Calculated properties

Crystal, Symmetry, Case, Functional, Remark, Result
the aqueous cleavage of the Si-Si bond of Si(SiH3)2(OH)-SiH3 (a cluster model of silicon) by HF, -, "3 further explicit waters, etchant at 1 mol/L, associative path", LC-ωPBE-D3(BJ)/SMD//B3LYP-D4, this method missed its lab check; the change with temperature is unreliable, common logarithm of the transition-state theory (TST) rate per bond per second in 1 molar etchant at 80 °C -4.8
amorphous Si3N4 with 4.3 NH2 and 4.3 NH per nm², -, "reaction [C2H3O2]* + RuCpEt(CO)2 → [C2H3O2]Ru(C5H5)Et(CO)* + CO (RuCpEt(CO)2 = dicarbonyl(cyclopentadienyl)(ethyl)ruthenium) at a full inhibitor layer of acetic acid (bound by AcOH + NH2* → C2H3O2* + NH3; 4.3 per nm²), less one molecule per cell,, 1.16 nm² cell, gas at 10 Pa", transition-state theory on rev-vdW-DF2//r2SCAN+rVV10, not checked against measurements; an unconfirmed saddle; its edge-sharing tetrahedra may be unusually reactive; one patch of a glass that a learned potential made; the slab has a lower form; with estimated vibrations, log10 of the rate constant from the adsorbed state in s⁻¹ at 250 °C -12.9
amorphous In-Ga-Zn oxide (In:Ga:Zn = 1:3:6), -, "O atom (bonded to 1 Ga and 3 Zn; 2.92 Å from the defect) at an O vacancy holding two H (charge 0; as two H on metals; the missing O was bonded to 1 Ga and 3 Zn; nearest metals Zn at 2.0 Å, Zn at 2.1 Å, Ga at 2.6 Å, Zn at 2.8 Å and Zn at 3.3 Å)", HSE06 on r2SCAN geometries, such values missed their lab check; a learned potential made the glass, ¹⁷O NMR quadrupolar coupling parameter C_Q 3.75 MHz
α-cristobalite SiO2(101) with 4.9 single silanols per nm², -, "etch step (*CH2)2(*O)SiF + HF(g) + H2O(g) → (*CH2)(*O)SiF2 + *CH3 + H2O(g) (HF breaking the Si-C back bond, with H2O as the proton's relay; CH2 in place of two of the site's O neighbours), 1.63 nm² cell", r2SCAN+rVV10, -, Si-F separation at the saddle point (bond formed in the reaction) 1.68 Å; O-H separation at the saddle point (bond formed in the reaction) 0.97 Å; C-H separation at the saddle point (bond formed in the reaction) 1.34 Å; F-H separation at the saddle point (bond broken in the reaction) 2.25 Å; O-H separation at the saddle point (bond broken in the reaction) 1.31 Å; Si-C separation at the saddle point (bond broken in the reaction) 2.05 Å
gaseous AlH2⁻, -, "singlet, anion of: aluminium dihydride", ωB97X-D3(BJ), -, E_ZPE 0.234 eV
amorphous Al2O3 bearing 7.2 OH groups per square nanometer, -, "Si atom (bonded to N and 3 C) of intact adsorbed trimethyl(pyrrolidino)silane, θ = 0.90 nm⁻²", PBEsol ΔSCF on r2SCAN+rVV10 geometries, "not checked against measurements; one small patch, and a learned potential made the glass; the surface is metastable, as it has a lower form; a bond of the surface opens", core-level Si 2p3/2 binding-energy shift (relative to Si bonded to N and 3 C in gaseous SiMe3(NC4H8)) 0.65 eV
"oxygen interstitial defect in a-Ga-Zn-O, Ga/Zn = 5/1", -, "at a site where it rests at charge 0 as a peroxide ion, with O bonded to Zn at 2.05 Å, Ga at 2.11 Å, Ga at 2.34 Å, and O bonded to Ga at 1.83 Å, Fermi level at the conduction band minimum, against ½O2", DD-PBE0, "a learned potential made the glass; not checked against measurements, and a related check on crystals missed; one site in one model", "defect formation energy, q = 0 1.15 eV; defect formation energy, q = -2 -3.16 eV"
Ru2Al3, I4/mmm, interstitial Ru, PBEsol + transition-state theory with r2SCAN vibrations, the same calculation in r2SCAN missed its lab check on diffusion in compounds; a lower path may exist; uses lower magnetic states in which it wasn't relaxed, "lg D of the defect itself, ⊥ c, 300 °C, D in cm² s⁻¹ -5.5"
"aqueous conversion of [Ru(C2H7NO)2(H2O)2]³⁺ (octahedral, doublet, ligand bound by 2 alcohol OH and 2 amine N, protonated at coordinated alcohol O ×2) to [Ru(C2H7NO)2(H2O)4]³⁺ (octahedral, doublet, ligand bound by 2 amine N, protonated at alcohol O ×2)", -, "balanced by liquid water; ligand, in any protonation state: ethanolamine", r2SCAN-D4/SMD//B3LYP-D4 with no outer waters, not checked against measurements, change in standard Gibbs free energy at 25 °C 38.3 kJ/mol
the reaction CH3C(O)NCH* + O* → CH3C(O)NC* + OH* on Ru(0001), -, -, harmonic transition-state theory on optB88-vdW//rev-vdW-DF2, the same calculation in rev-vdW-DF2 missed its lab check on barriers, "lg(k_f/s⁻¹) at 200 °C, site-normalised, unit coverages -3.5; lg(k_f/s⁻¹) at 300 °C, site-normalised, unit coverages -0.4; lg(k_f/s⁻¹) at 400 °C, site-normalised, unit coverages 1.8; common logarithm of the rate constant of the back reaction in s⁻¹ per site, at 300 °C and unit coverages 2.4"
In-Ga-O in the amorphous phase (In:Ga at. ratio 1:1), -, "Ga atom (bonded to 4 O; 2.78 Å from the defect) at interstitial H (charge +1; as a hydroxyl; nearest metals In at 2.6 Å, In at 2.7 Å, Ga at 2.8 Å, In at 2.8 Å and Ga at 2.9 Å)", HSE06 on r2SCAN geometries, such values missed their lab check; a learned potential made the glass, ⁷¹Ga quadrupole coupling constant (C_Q) -14.0 MHz
gas-phase dissociative electron attachment e⁻ + SnH3(NMe2) → SnH3 + NMe2⁻, -, -, r2SCAN-D4//ωB97X-D3(BJ), not checked against measurements, thermochemical threshold E_th(0 K) 1.86 eV
gaseous AsH2(SH), -, name: (sulfanyl)arsine, CCSD(T)//ωB97X-D3(BJ), not checked against measurements, IE_v 9.74 eV; adiabatic ionization energy (AIE) 9.16 eV; adiabatic electron affinity 0.29 eV; first VDE of the corresponding monoanion 1.32 eV
the reaction SiCH3* → CH3* + Si* on W(110), -, -, RPBE//rev-vdW-DF2, not checked against measurements, ΔE_rxn (species adsorbed separately) 0.36 eV
"In-Ga-Zn oxide (amorphous, 2:1:1 metal atomic ratio)", -, "Ga atom (bonded to 5 O; 3.81 Å from the defect) at an O vacancy holding one H (charge -1; as H on metal; the missing O was bonded to 1 In, 1 Ga and 1 Zn; nearest metals In at 2.2 Å, In at 2.6 Å, Ga at 3.3 Å, Zn at 3.6 Å and Ga at 3.8 Å)", HSE06 on r2SCAN geometries, "such values missed their lab check; a learned potential made the glass; it may ionize in a larger cell; metals trap two of the electrons, and in HSE06 such forms are almost never as stable as charge +1; includes a lasting rearrangement of the glass", ⁷¹Ga quadrupole coupling constant (C_Q) 12.6 MHz
a 5-layer stack of WSe2 in AbA CaC AbA CaC AcA stacking, -, "sites lettered from the bottom, anions in capitals", r2SCAN+rVV10, not checked against measurements, average electrostatic potential at the atoms of layer 5 relative to those of layer 4 (layers numbered from the bottom) -6.8 mV; upward e⁻ transfer (layer 4 → layer 5) 0.11 ×10¹² cm⁻²